Simulation summary

- orthorhombic MgZnSiS4 (Imma, #74): PBEsol incompressibility 87 GPa
- trigonal CsPbBiBr6 (P312, #149): PET-MAD-S 1.6 (machine-learned potential) volume 45.0 Å³ per atom